According to HSE06 ΔSCF, a Hf atom (bonded to 6 O at 2.06 to 2.23 Å; 1.9 Å from the defect's centre; 1.5 Å into the monoclinic HfO2 from the interface) at an O vacancy (charge +1; spin moment 1 μB; 0.7 Å into the monoclinic HfO2 from the interface) in a stack of (001)-oriented monoclinic HfO₂ on amorphous SiO₂ (remark: atoms' shifts narrowly missed their lab check; one small model of the interface; the mean of any spin-split line; includes a move of the unpaired electrons, which photoemission may not show; the frozen core made Hf's shifts 21% too large in test molecules) has a Hf 4f binding energy shift with respect to the average peak position within the monoclinic HfO₂ without the defect of 0.27 eV.